Calculated properties

Within r2SCAN on PBEsol geometries, amorphous Ru80C20 (melt-quenched) (remark: not fully relaxed; a learned potential made the glass) is found to have a rough share of the projected density of states at the Fermi level (on Ru) of 98 % and a rough share of the projected density of states at the Fermi level (on C) of 2 %.

Within r2SCAN on PBEsol geometries, antisite disorder in Ni2Al3 (P-3m1) (long-range order parameter 0.00, where 1 is ordered and 0 random) (remark: the lattice partly rebuilt itself on relaxing; a cell changed shape, which a film might not allow) is found to have a rough share of the projected density of states at the Fermi level (on Al) of 16 % and a rough share of the projected density of states at the Fermi level (on Ni) of 84 %.

Within r2SCAN on PBEsol geometries, vacancies created by randomly removing Si atoms in Pd₂Si (P6̄2m) (3.2 defects per 100 lattice sites, i.e. 10% of the Si sublattice) (remark: many defects may have changed form on relaxing) is found to have a rough share of the projected density of states at the Fermi level (on Si) of 13 % and a rough share of the projected density of states at the Fermi level (on Pd) of 87 %.

Antisite mixing between the sublattices of RuAl (Pm3̄m) (long-range atomic order 0.75, ordered limit 1, random limit 0) was studied in r2SCAN on PBEsol geometries (remark: run without spin, though such a defect may be magnetic), where its rough share of the projected density of states at the Fermi level (on Ru) equals 99 % and its rough share of the projected density of states at the Fermi level (on Al) equals 1 %.